Cu<sub>2</sub>Ge<sub>2</sub>Te<sub>3</sub> (#4) was studied in r2SCAN+rVV10, where its density equals 6.02 g/cm³, its energy above competing phases equals 39 meV/atom, its cohesive energy equals 3.47 eV/atom and its states at Fermi level equals 0.09 per eV per atom. Within r2SCAN, Cs<sub>2</sub>NiBi<sub>2</sub> (#63) (no spin) is found to have a density of 5.83 g/cm³, a cohesive energy of 2.32 eV/atom and a states at Fermi level of 0.887 per eV per atom. Within r2SCAN+rVV10, ZrWMoO7 (P-1) is found to have a density of 6.82 g/cm³, an energy above competing phases of 28 meV/atom, a cohesive energy of 6.72 eV/atom and a states at Fermi level of 0.05 per eV per atom. Cu2O(SeO4) (C2/c) was studied in r2SCAN+U+rVV10, where its density equals 5.20 g/cm³ and its energy above competing phases equals 61 meV/atom. Pd<sub>2</sub>VSe<sub>6</sub> (#164) was studied in r2SCAN, where its density equals 5.97 g/cm³, its energy above competing phases equals 48 meV/atom, its cohesive energy equals 3.57 eV/atom and its states at Fermi level equals 0.19 per eV per atom. B1 PbSe was studied in r2SCAN, where its density equals 8.06 g/cm³, its energy above competing phases equals -370 meV/atom and its cohesive energy equals 3.35 eV/atom. In the lab, PbSe (Fm-3m) shows a density of 8.1 g/cm³ (300 K) and a cohesive energy of 523 kJ/mol (heats of formation). Within r2SCAN+rVV10, ZrSnW2N6 (P-3) is found to have a density of 7.13 g/cm³, an energy above competing phases of 119 meV/atom, a cohesive energy of 6.14 eV/atom and a states at Fermi level of 0.20 per eV per atom. Within r2SCAN, Lu<sub>2</sub>Mn<sub>3</sub>Ru (#194) is found to have a density of 9.66 g/cm³, an energy above competing phases of -10 meV/atom, a cohesive energy of 4.37 eV/atom and a states at Fermi level of 0.94 per eV per atom. BaCu<sub>4</sub>O<sub>5</sub> (#51) was studied in r2SCAN, where its density equals 5.27 g/cm³, its energy above competing phases equals 49 meV/atom and its cohesive energy equals 4.34 eV/atom. CrSn3P4 (P2/c) was studied in r2SCAN+rVV10, where its density equals 5.06 g/cm³, its energy above competing phases equals 180 meV/atom, its cohesive energy equals 3.57 eV/atom and its states at Fermi level equals 0.28 per eV per atom. LaZr<sub>3</sub>N<sub>5</sub> (#187) was studied in r2SCAN, where its density equals 5.67 g/cm³, its energy above competing phases equals 143 meV/atom and its cohesive energy equals 6.66 eV/atom. LaCr<sub>3</sub> (#139) was studied in r2SCAN, where its density equals 5.95 g/cm³, its energy above competing phases equals 86 meV/atom, its cohesive energy equals 3.51 eV/atom and its states at Fermi level equals 0.41 per eV per atom.